First-principles data

- PtY2SrO6 (P2_1/c): HSE06 calculated least direct gap 4.02 eV, calculated band gap with spin-orbit coupling 3.72 eV, calculated least direct gap with spin-orbit coupling 3.92 eV